Calculated properties

monoclinic As3 P2 Sb1 Sc3 Y3 [Cm]; r²SCAN-L (remark: doubtful: it includes the strain energy of another functional's geometry); mixing energy relative to Sc6P2As3Sb and Y6P2As3Sb in the C2/m structure: 27.20 meV/atom
monoclinic ordered YSc2PAs1.5Sb0.5 [Cm]; r²SCAN+SOC (remark: doubtful: it includes the strain energy of another functional's geometry); mixing energy relative to Sc6P2As3Sb and Y6P2As3Sb in the C2/m structure: 29.04 meV/atom